First-principles data

crystal & symmetry & system & functional & remark & result \\
\hline
a single Ir adatom on Pt(111) & - & - & transition-state theory on PBEsol with r²SCAN+rVV10's prefactor & the same calculation in r2SCAN+rVV10 missed its lab check on barriers & hopping rate per path in the easiest direction at 25 °C 2.4e+06 s⁻¹; hopping rate per path in the easiest direction at 100 °C 4.1e+07 s⁻¹; hopping rate per path in the easiest direction at 250 °C 1e+09 s⁻¹; hopping rate per path in the easiest direction at 400 °C 6.1e+09 s⁻¹ \\
amorphous In-Ga-Zn oxide (In:Ga:Zn = 1:2:1) & - & metal with the most spin at an O vacancy (charge +1) & LAK on r²SCAN geometries & not checked against measurements; a learned potential made the glass; the isotropic part lacks core polarization; such forms are almost never the stable ones; some sites aren't minima in HSE06 & mean isotropic ⁶⁹Ga hyperfine coupling constant over 25 sites where that is Ga 2144 MHz; lowest isotropic hyperfine coupling of gallium-69 over 25 sites where that is Ga 739 MHz; highest ⁶⁹Ga Fermi-contact hyperfine coupling across 25 sites where that is Ga 3916 MHz; spread (1σ) of the ⁶⁹Ga Fermi contact coupling constant over 25 sites where that is Ga 998 MHz \\
gaseous Mo(SiH3O)(acac)2(OH) & - & acac: acetylacetonate & r²SCAN-D4//ωB97X-D3(BJ) & the singlet is spin-contaminated, so the true gap may be twice this & singlet energy relative to the triplet 36.8 kJ mol⁻¹ \\
reaction cyclo[CH2CH2CH2CH2CH2CH2CHCH]* → cyclo[CH2CH2CH2CHCH2CH2CHCH]* + H* on Al/Cu-terminated θ-CuAl2(101) & - & - & RPBE//rev-vdW-DF2 & not checked against measurements & reaction energy with each species adsorbed separately 0.49 eV \\
Mo & Im-3m & interstitial C paired with W substituting for Mo, 108-atom host supercell & r2SCAN meta-GGA & - & d(W–C) in the lowest-energy structure found 4.84 Å \\
amorphous In-Zn oxide (In:Zn = 2:1) & - & O atom (bonded to 2 In and 2 Zn; to 3 In and 1 Zn without the defect; 1.64 Å from the defect) at an O vacancy (charge +2; the missing O was bonded to 1 In and 3 Zn; nearest metals Zn at 1.9 Å, Zn at 2.3 Å, Zn at 2.4 Å, In at 2.5 Å and In at 3.3 Å) & HSE06 on r²SCAN geometries & such values missed their lab check; a learned potential made the glass & C_Q (e²qQ/h) of ¹⁷O -2.77 MHz \\
aqueous Si(NH2)3-OSiH3 + H3PO4 + H3O⁺ reaction (Si–O cleavage, silicon oxynitride cluster model) & - & associative route in 1 M pre-associated etchant with 3 extra explicit solvent waters & r²SCAN-D4/SMD//B3LYP-D4 & this method missed its lab check; the change with temperature is unreliable; probably overstates the barrier, as another protonated group would leave first & base-10 logarithm of the per-bond Eyring rate in s⁻¹ at 80 °C and a pre-associated etchant concentration of 1 mol L⁻¹ 2.2; base-10 logarithm of the per-bond Eyring rate in s⁻¹ at 160 °C and a pre-associated etchant concentration of 1 mol L⁻¹ 4.1 \\
Fe replacing In near the interface of an amorphous HfO2 layer on amorphous In2O3 & - & in the amorphous In2O3, 3.0 Å away from interface 1 & HISS & one site in one model; the glass itself may hold the carrier; includes a wider rearrangement of the stack; involves a charge at which the stack's own anions bond to each other & thermodynamic transition level ε(+3/+1) relative to the valence band maximum of amorphous In2O3 2.02 eV; thermodynamic transition level ε(+2/0) relative to the valence band maximum of amorphous In2O3 2.02 eV \\
amorphous HfO2 with 6.7 OH per nm² & - & band of the O-H stretch of hydrogen-bonded OH bonded to two Hf (one mode per cell) at the reacting site before the step O-H* + HfCl4 → O-HfCl3* + HCl, 1.2 nm² cell & r²SCAN+rVV10 & such values missed their lab check in r2SCAN+rVV10; one small patch, and a learned potential made the glass; rough for a hydrogen-bonded group & anharmonic wavenumber estimated from a Morse potential 3313 cm^-1 \\
ZrN & Fm-3m & Zr-site Ge, rich limits from the elemental reference phases or the onset of spontaneous vacancy formation, neglecting secondary compound phases & optB86b-vdW on r²SCAN geometries & not checked against measurements & defect formation energy of dissolved Ge, Zr-rich chemical potentials, bulk Ge reference 4.89 eV; defect formation energy of dissolved Ge, N-rich chemical potentials, bulk Ge reference 2.07 eV \\
GaN & - & Ga-site Co, in the q = +2 charge state & DFT (PBEsol) & from a small supercell, whose images affect the defect strongly & Co–N distance to the 4 nearest N neighbors 1.81 Å; k_stretch(Co–N) for the 4 nearest N atoms 10.1 eV/Å² \\
ScBr3 adsorbate on the Al3Sc(111) slab with mixed Al–Sc termination and a pre-existing H adlayer of 10.3 atoms/nm² & - & periodic surface cell of 1.16 square nanometres & RPBE//rev-vdW-DF2 & the same calculation in rev-vdW-DF2 missed its lab check on clean surfaces & adsorption energy E_ads (negative = bound) -1.33 eV; ΔΔE_ads vs. clean surface (positive = weaker binding) 0.64 eV \\
HCl-covered Ge(110):H (one H atop each top-layer Ge atom, 2.9 adsorbed HCl per nm²) & - & reaction HCl(g) → HCl(surface, split or whole), in-plane supercell area: 1.36 nm2 & (RPA+rSE)@PBEsol//r²SCAN+rVV10 & r2SCAN+rVV10 missed its lab check on metals; a rebuilt layer, which a real surface needn't reach & integral reaction energy at this coverage, averaged from zero coverage -0.34 eV \\
non-crystalline In-Zn oxide of metal composition In:Zn = 1:3 & - & Zn atom (bonded to 4 O; 2.63 Å from the defect) at interstitial H (charge -1; as a hydroxyl; nearest metals In at 2.5 Å, Zn at 2.5 Å, Zn at 2.6 Å, Zn at 2.6 Å and Zn at 2.7 Å) & r2SCAN meta-GGA & such values missed their lab check; a learned potential made the glass; it may ionize in a larger cell; metals trap two of the electrons, and in HSE06 such forms are almost never as stable as charge +1; includes a lasting rearrangement of the glass & QCC C_Q for Zn-67 22.8 MHz; asymmetry ηQ of the quadrupole coupling tensor 0.33 \\
unsupported 5-cation-layer Hf0.5Zr0.5O2 (101) slab cleaved from the tetragonal P42/nmc phase & - & top and bottom each with 2 NH instead of O per 45 Å² cell, alternating atomic layers of Hf and Zr, (hkl) in the 3.6 × 3.6 × 5.2 Å setting & PBEsol on r²SCAN+rVV10 geometries & not checked against measurements; the bare film is only metastable & total-energy change per substitution of NH for O on the bare film, with uptake of NH3 and release of H2O (negative when energetically favoured) 0.931 eV \\
substitutionally Mo-doped Zn2SnO4 (P4122) (25% of Sn sites, 3.1×10²¹ cm⁻³) & - & without spin-orbit coupling, periodic arrangement of neutral dopant atoms, undoped bulk r2SCAN cell dimensions & LAK on r²SCAN geometries & not checked against measurements & calculated band centre of the majority-spin Mo d impurity band in the band gap above the VBM 1.66 eV; calculated bottom of the majority-spin Mo d level in the gap, above the valence band edge 1.51 eV; calculated top of the majority-spin Mo d impurity band in the band gap, measured from the valence band maximum 1.79 eV; fractional occupation of the majority-spin Mo d level within the gap 100 %; share on Mo of the majority-spin Mo d level in the gap 72 % \\
As-doped In2O3 (Ia-3, 9.5×10²⁰ cm⁻³, 3.12% of In sites substituted) & - & periodic array of neutral dopants, site beside 6 O, at the undoped r2SCAN lattice, site symmetry 1 & r2SCAN meta-GGA & not checked against measurements; another form is close in energy, and other methods may prefer it & average distance from As to its nearest neighbors 2.210 Å; smallest interatomic separation between As and its nearest neighbors (NN) 1.887 Å; longest As nearest-neighbor bond length 2.672 Å; off-centre displacement of arsenic 0.20 Å; mean bond distance between the atom to be replaced and its first neighbours in the perfect host crystal 2.189 Å; mean Δa/a0 (free cell) 0.024 % \\
gas-phase dissociation GaH2(hmds) → GaH(hmds) + H & - & hmds: bis(trimethylsilyl)amido & ωB97M-V//ωB97X-D3(BJ) & not checked against measurements & BDE at 0 K 3.38 eV \\
reaction cyclo[C(CHCH2)CHCHCHCH]* → cyclo[C(CCH2)CHCHCHCH]* + H* on Ni-terminated δ-Ni2Si(100) (axes b < a < c) precovered with 15.3 Si per nm² & - & periodic surface cell of 1.05 square nanometres & harmonic transition-state theory on rev-vdW-DF2 & this method missed its lab check on clean surfaces' barriers; the barrier may be too high, as the path starts above the reactants' lowest state & log₁₀ of the forward rate constant kf (s⁻¹) at 200 °C -3.7; log₁₀ of the forward rate constant kf (s⁻¹) at 300 °C -0.8; log₁₀ of the forward rate constant kf (s⁻¹) at 400 °C 1.3 \\
the aqueous cleavage of the Ti-O bond of Ti(OH)3-OSi(OH)3 (a cluster model of a silicate of Ti) by HF2⁻ & - & 3 further explicit waters, etchant at 1 mol/L, a path on which the metal first binds the new group & LC-ωPBE-D3(BJ)/SMD//B3LYP-D4 & this method missed its lab check; includes the metal's uptake of water; the metal may hold too few waters; forms with a further bridge, which can be much lower, were left out & ΔG(separated reactants → reactant complex) at 25 °C -4.3 kJ mol⁻¹; ΔG of TS2 vs. separated reactants (Ti–F formation, 25 °C) -18.3 kJ mol⁻¹; ΔG(separated reactants → H-transfer TS3) at 25 °C -29.8 kJ mol⁻¹ \\
tetragonal KNbO3(001) thin film (space group P4mm) with vanadium (001) top and bottom electrodes shorted together & - & 16 cation planes thick, ending in NbO2 below and KO above, bcc V strained to fit the film, abrupt single-domain model, polarized away from the top interface & RPBE on r²SCAN+rVV10 geometries & not checked against measurements; the electrode is strained by up to 5.8%; sensitive to the k-mesh; carriers spilled into the film in r2SCAN+rVV10, so barriers and fields reflect a pinned band edge, not the interface & out-of-plane electric field in the film (negative when opposite to the polarization) 0.5 MV/cm \\
rutile GeO2 & P42/mnm & Tc on Ge's site, net spin 3 μB at charge 0 and 2 μB at charge -1 & HISS & such values missed their lab check & full width at half maximum of the emission band at 0 K for hole capture at charge -1 0.58 eV \\
non-crystalline Ga-Zn oxide of metal composition Ga:Zn = 1:5 & - & O atom (of a hydroxyl; neighbours Zn at 2.00 Å (which has 3 O), Zn at 2.10 Å (4 O), Zn at 2.20 Å (5 O); H at 0.990 Å; 0.99 Å from the defect) at interstitial H (charge -1; as a hydroxyl; nearest metals Zn at 2.3 Å, Zn at 2.4 Å, Zn at 2.6 Å, Ga at 2.6 Å and Zn at 2.6 Å) & r²SCAN ΔSCF & a learned potential made the glass; metals trap two of the electrons, and in HSE06 such forms are almost never as stable as charge +1; includes a lasting rearrangement of the glass; without the cell's charged background, about 0.2 eV higher per unit of positive charge & XPS chemical shift ΔEb of the O 1s level relative to its mean in the defect-free film 0.75 eV \\
a free-standing (101) film of 6 cation layers cut from tetragonal (P42/nmc) Hf0.5Zr0.5O2 & - & indexed on a 3.6 × 3.6 × 5.2 Å cell, Hf and Zr in alternate planes, bare, doped with 1 Be for Hf and 1 O vacancy per 45 Å² cell, dopants in the outermost cation layer & LDA on r²SCAN+rVV10 geometries & the same calculation in r2SCAN+rVV10 missed its lab check; the doped film is only metastable; the doped film is only metastable with the dopants in the middle; includes a rearrangement of a face with the dopants in the middle & E_seg of Be from mid-film, negative = favorable -1.536 eV per Be \\
β-Si3N4(0001) with 6.0 surface NH2 and 6.0 surface NH species per square nanometre & - & reaction N-H* + Mn(EtCp)2 → N-Mn(EtCp)* + EtCpH (first ligand exchange), 1.50 nm² simulation cell & r²SCAN+rVV10 & - & d(H–C) at the TS (bond formed) 1.29 Å; d(Mn–N) at the TS (bond formed) 2.05 Å; transition-state interatomic distance of the N–H bond broken in the reaction 1.56 Å; length of the shortest of 5 scissile Mn–C bonds in the TS geometry 2.43 Å; length of the longest of 5 scissile Mn–C bonds in the TS geometry 3.02 Å; lower bound on the magnitude of the imaginary frequency at the transition state 790 cm^-1 \\
Si0.5Ge0.5(100), with OH on each dimer's Si and H on its Ge, on alternate sides of the row & - & band of the rock of CH3 bonded to N (the 2nd highest in wavenumber of 3 such; 3 modes per cell) at the reacting site after the step O-H* + Hf(NMe2)4 → O-Hf(NMe2)3* + HNMe2, 1.2 nm² cell & DFT (PBEsol) & one random arrangement of the alloy; the product may have lower forms & harmonic band position averaged over modes with intensities as weights 1107 cm^-1 \\
zircon-type ZrSiO4 & - & F-vacancy pair (F_O–V_O), charge -2, spin 1/2, about Cs symmetry, nucleus: Zr with 6 O at 2.11 to 2.33 Å and 1 F at 2.26 Å, 3.38 Å from the atom with the most spin & PBEsol on HSE06 geometries & hardly checked against measurements for such a metal; much of the isotropic part may be the PAW potential's error; the isotropic part is numerically unsure by about 3 MHz; the orbital term is left out, and may be large; the isotropic part lacks core polarization & a_iso(⁹¹Zr) 12.8 MHz \\
Si & - & Ga-Ni pair (Ga_Si–Ni_i), lowest formation energy configuration for each q & HSE06 hybrid DFT & - & lowest principal value of the force dipole tensor at defect charge q = -1, Fermi level at the top of the valence band (positive when it dilates the crystal) 3.8 eV; intermediate principal value of the force dipole tensor (elastic dipole, positive for dilation of the crystal) in the -1 charge state, EF at the valence band top 3.8 eV; maximum eigenvalue of the elastic dipole tensor Pij for q = -1 and EF = E_VBM (positive = expansive) 5.0 eV \\
interstitial H near the interface of Al2O3 on cation-terminated In0.5Ga0.5As(001) & - & 4.3 Å into the In0.5Ga0.5As from interface 1, the upper cation-terminated (001) face of In0.5Ga0.5As against Al2O3, bonded to 1 As at charge +1, bonded to 1 Ga at charge -1, Fermi level at the VBM of In0.5Ga0.5As, against H2 molecules & HISS & one site in one model; not checked against measurements & E_form(q = 0) 1.73 eV; E_form(q = -1) 2.30 eV \\
(111) face of bare iridium & - & ordered monolayer of the phosphonic acid C11H23O3P (R-PO(OH)2 → RPO3H* + ½ H2, R = undec-10-enyl), packing density 3.93 molecules/nm², 1 per supercell & BEEF-vdW on rev-vdW-DF2 geometries & this kind of calculation missed its lab check; such changes were mostly too negative & work function shift relative to the uncoated surface -1.70 eV \\
amorphous phase of In-Ga-Zn-O with 2:3:1 cation stoichiometry & - & O atom (bonded to 2 In and 2 Ga at 1.93 to 2.26 Å), sample 5, generated by quenching, no defect introduced & HSE06 on r²SCAN geometries & such values missed their lab check; a learned potential made the glass & C_Q (e²qQ/h) of ¹⁷O 2.43 MHz \\
rutile SnO2 & P4_2/mnm & Sn-site Cr, charge 0, spin 1, about D2h symmetry, nucleus: O with 3 Sn at 2.05 to 2.07 Å, 3.8 Å from the atom with the most spin, mean of 4 alike & HSE06 hybrid DFT & - & oxygen-17 hyperfine interaction tensor eigenvalue closest to zero -1.55 MHz; ¹⁷O A-tensor eigenvalue of intermediate magnitude -2.05 MHz; largest-magnitude principal value of the ¹⁷O hyperfine tensor -2.83 MHz; A_iso^core(¹⁷O) 0.22 MHz \\